Simulation summary

Compound & Case & Functional & Remark & Result \\
\hline
a-In–Ga–Zn–O with cation ratio In:Ga:Zn = 1:2:1 & O vacancy (charge +1; the missing O was bonded to 2 Ga and 1 Zn; nearest metals Ga at 1.9 Å, Zn at 1.9 Å, Ga at 1.9 Å, Ga at 3.1 Å and Ga at 3.3 Å) & HSE & not checked against measurements; a learned potential made the glass; the structure isn't a minimum in HSE06 & energy relative to the average of the states with one more and one fewer electron (positive means this form is never stable) 2.28 eV \\
amorphous oxide of In and Ga in the atomic ratio 1:5 & O vacancy with one H 2.8 Å away (charge 0; as H on metal; the missing O was bonded to 1 In and 2 Ga; the metals nearest to the vacant site are Ga at 2.1 Å, In at 2.2 Å, Ga at 2.6 Å, In at 2.8 Å and Ga at 3.2 Å) & HSE & not checked against measurements; a learned potential made the glass & energy relative to the average of the states with one more and one fewer electron (positive means this form is never stable) 1.03 eV \\
melt-quenched amorphous InGaZnO$_4$ (quench rate 3 K/ps) & interstitial H (charge 0; as H on metal; nearest metals Zn at 1.8 Å, Zn at 2.1 Å, In at 2.6 Å, Zn at 2.8 Å and In at 3.1 Å) & HSE & not checked against measurements; a learned potential made the glass; the structure isn't a minimum in HSE06 & energy relative to the mean of the two neighbouring charge states, positive if this form is never stable, counting only the hydride at -1 1.95 eV \\
amorphous In-Ga oxide (In:Ga = 2:1) & O vacancy (charge +1; the missing O was bonded to 2 In and 1 Ga; nearest metals In at 2.0 Å, Ga at 2.0 Å, In at 2.0 Å, In at 3.5 Å and In at 3.9 Å) & HSE & not checked against measurements; a learned potential made the glass; the structure isn't a minimum in HSE06; it may ionize in a larger cell & energy relative to the average of the states with one more and one fewer electron (positive means this form is never stable) 1.07 eV \\
amorphous Ga2O3 & O vacancy with one H 3.4 Å away (charge 0; as H on metal; the missing O was bonded to 3 Ga; the metals nearest to the vacant site are Ga at 2.2 Å, Ga at 2.4 Å, Ga at 2.6 Å, Ga at 3.1 Å and Ga at 3.3 Å) & HSE & not checked against measurements; a learned potential made the glass & energy relative to the average of the states with one more and one fewer electron (positive means this form is never stable) 1.05 eV \\
a-In–Ga–Zn–O with cation ratio In:Ga:Zn = 5:1:6 & interstitial H (charge 0; as H on metal; nearest metals Zn at 1.6 Å, Zn at 1.8 Å, Zn at 2.4 Å, Zn at 3.2 Å and Zn at 3.3 Å) & HSE & not checked against measurements; a learned potential made the glass; the structure isn't a minimum in HSE06 & energy relative to the mean of the two neighbouring charge states, positive if this form is never stable, counting only the hydride at -1 2.71 eV \\